Computed values

We ran r2SCAN+rVV10 on the clean α-MoO3(010) surface with an adsorbed Cu_5 cluster (lowest form found, unreacted with the surface) (remark: this method missed its lab check; an atom lies within the surface; the program warned about an electronic state) and found that its binding energy per atom against isolated adatoms (positive if bound) is 0.01 eV.
When 2-atom Rh nucleus on H-terminated Si(110) (1 H per top Si) (lowest form found, including any reaction with the surface) is calculated with r2SCAN+rVV10 (remark: this method missed its lab check; it reacts with the surface, and a lower structure may well be missing), the binding energy per atom against isolated adatoms (positive if bound) is 0.53 eV, the energy per atom relative to the bulk metal is 1.04 eV and the binding energy per atom against free atoms (positive if bound) is 4.75 eV.
We ran rev-vdW-DF2 on a 6-atom In cluster on bare monoclinic HfO2(-111) (lowest form found, unreacted with the surface) (remark: the same calculation in r2SCAN+rVV10 missed its lab check; a larger cell may hold a lower, longer shape; the flat form isn't level) and found that its binding energy per atom against isolated adatoms (positive if bound) is 0.60 eV, its energy to detach one atom as an isolated adatom is 0.85 eV, its binding energy per atom against free atoms (positive if bound) is 1.92 eV, its energy to split into adsorbed clusters of 4 and 2 atoms is 1.09 eV and its energy to split into adsorbed clusters of 3 and 3 atoms is 1.25 eV.
We ran r2SCAN+rVV10 on a 2-atom Au cluster on Ti(0001) (lowest form found, unreacted with the surface) (remark: this method missed its lab check; the slab's magnetism may be an artefact) and found that its binding energy per atom against isolated adatoms (positive if bound) is 0.06 eV, its energy to detach one atom as an isolated adatom is 0.12 eV, its energy per atom relative to the bulk metal is -0.67 eV and its binding energy per atom against free atoms (positive if bound) is 4.49 eV.
When a 2-atom Ir cluster on bare InP(110) (lowest form found, including any reaction with the surface) is calculated with HSE06+D3(BJ)//r2SCAN+rVV10 (remark: the same calculation in r2SCAN+rVV10 missed its lab check; an atom lies within the surface; it reacts with the surface, and a lower structure may well be missing), the binding energy per atom against isolated adatoms (positive if bound) is 1.62 eV and the binding energy per atom against free atoms (positive if bound) is 6.49 eV.
We ran RPBE on a 5-atom Rh cluster on θ-TaN(0001), with a full layer of NH in the places of the next N (lowest form found, unreacted with the surface) (remark: the same calculation in r2SCAN+rVV10 missed its lab check; an idealized termination) and found that its binding energy per atom against isolated adatoms (positive if bound) is 1.82 eV, its energy per atom relative to the bulk metal is 2.25 eV and its binding energy per atom against free atoms (positive if bound) is 2.74 eV.
We ran PBEsol on Au_6 on bare Ge(100)-p(2×2) featuring buckled surface dimers, no passivation (lowest form found, unreacted with the surface) (remark: the same calculation in r2SCAN+rVV10 missed its lab check; may include a change of the surface itself; rests on an intact structure that is metastable against reacting with the surface) and found that its binding energy per atom against isolated adatoms (positive if bound) is 0.44 eV and its energy to detach one atom as an isolated adatom is 0.61 eV.
When Pd_4 on bare β-Mo2N-type tetragonal W2N(001) (lowest form found, unreacted with the surface) is calculated with PBEsol (remark: the same calculation in r2SCAN+rVV10 missed its lab check; the surface is metastable, as it has a lower form), the binding energy per atom against isolated adatoms (positive if bound) is -0.13 eV, the energy per atom relative to the bulk metal is -0.27 eV and the binding energy per atom against free atoms (positive if bound) is 4.71 eV.
We ran RPBE on a 3-atom Ru cluster on bare C54-TiSi2(001) (lowest form found, including any reaction with the surface) (remark: the same calculation in r2SCAN+rVV10 missed its lab check; may include a change of the surface itself; it reacts with the surface, and a lower structure may well be missing; the thin slab distorts; the surface is metastable, as it has a lower form) and found that its binding energy per atom against isolated adatoms (positive if bound) is -0.41 eV, its energy per atom relative to the bulk metal is -0.17 eV and its binding energy per atom against free atoms (positive if bound) is 6.15 eV.
When monolayer MoS2 with an adsorbed Sb_2 cluster (lowest form found, unreacted with the surface) is calculated with r2SCAN+rVV10 (remark: this method missed its lab check), the binding energy per atom against isolated adatoms (positive if bound) is 1.31 eV, the energy to detach one atom as an isolated adatom is 2.62 eV and the binding energy per atom against free atoms (positive if bound) is 1.59 eV.
When Mn_3 on the (101) face of α-cristobalite SiO2, single silanol number 4.9 OH/nm² (lowest form found, unreacted with the surface) is calculated with rev-vdW-DF2 (remark: the same calculation in r2SCAN+rVV10 missed its lab check; rests on an intact structure that is metastable against reacting with the surface), the binding energy per atom against isolated adatoms (positive if bound) is 0.53 eV, the energy to detach one atom as an isolated adatom is 1.07 eV and the binding energy per atom against free atoms (positive if bound) is 0.92 eV.
We ran r2SCAN+rVV10 on monolayer WS2 with an adsorbed Mo_6 cluster (lowest form found, unreacted with the surface) (remark: this method missed its lab check) and found that its binding energy per atom against isolated adatoms (positive if bound) is 2.49 eV, its energy per atom relative to the bulk metal is 2.69 eV, its binding energy per atom against free atoms (positive if bound) is 3.30 eV, its energy to split into adsorbed clusters of 4 and 2 atoms is 4.90 eV and its energy to split into adsorbed clusters of 3 and 3 atoms is 5.95 eV.